Computed values

| crystal | space group | system | theory | result |
|---|---|---|---|---|
| MnOTe | Imm2, orthorhombic | -1% biaxial strain in the (001) plane | PBEsol | average volume per atom 19 Å³/atom |
| Zn4Mn3W | P4/mmm, tetragonal | - | MACE-MPA-0 (machine-learned potential) | lowest q = 0 optical phonon frequency ν_opt (minus sign if imaginary) -84.62 cm-1 |